DFT results

| Compound | Functional | Result | observed |
|---|---|---|---|
| InAs/GaSb on AlSb(110) | HSE06+SOC | electron barrier from the first layer into the second 0.880 eV; hole barrier from the first layer into the second -0.575 eV; calculated first layer's gap 0.135 eV; calculated second layer's gap 0.441 eV | the interface of GaSb with InAs: conduction band offset 0.92 eV (in size), valence band offset 0.51 eV (in size, (100) face, InAs grown on GaSb at about 500 C, optical) |
| gallium nitride/In₀.₃₁₂₅Al₀.₂₅Ga₀.₄₃₇₅N heterojunction, coherently strained to (10−10)-oriented In₀.₃₁₂₅Al₀.₂₅Ga₀.₄₃₇₅N | HSE06+SOC | electron barrier from the first layer into the second -0.353 eV; calculated first layer's gap 2.77 eV; calculated second layer's gap 2.58 eV | - |
| Al₀.₁₂₅Ga₀.₈₇₅N/Al₀.₃₇₅Ga₀.₆₂₅N heterojunction, coherently strained to (10−10)-oriented GaN | HSE06+SOC | electron barrier from the first layer into the second 0.242 eV; calculated first layer's gap 3.42 eV; calculated second layer's gap 3.82 eV | - |
| aluminum phosphide/Al₀.₁₈₇₅Ga₀.₈₁₂₅As₀.₁₂₅P₀.₈₇₅ heterojunction, coherently strained to (001)-oriented GaAs | HSE06+SOC | electron barrier from the first layer into the second 0.363 eV; hole barrier from the first layer into the second -0.556 eV; calculated first layer's gap 1.89 eV; calculated second layer's gap 1.69 eV | - |